Computed values

When Si substituting for P (Si(P)) in hexagonal trilithium phosphide (sublattice concentration 1/6) is calculated with PBE+D3(BJ) (remark: doubtful: it includes the strain energy of another functional's geometry), the substitutional energy is 2.8 eV.

When Ge substituting for Ga in GaAlSb2 (R3m) (1 in 7) is calculated with DFT (PBE), the substitutional energy is 1.0 eV.

When Mg substituting for Ga in LiPtGa2 (Fm-3m) (1 in 16) is calculated with DFT (PBE) (remark: doubtful: it includes the strain energy of another functional's geometry), the substitutional energy is -0.4 eV.

When Si substituting for Sb (Si(Sb)) in ordered GaAs0.5Sb0.5 (P3m1, No. 156) (sublattice concentration 1/9) is calculated with DFT (PBEsol), the substitutional energy is 0.6 eV.